Within RPBE, the (0001) face of pentacopper silicide (space group P6̄2m) is found to have an adsorption energy of N by RPBE of 1.15 eV.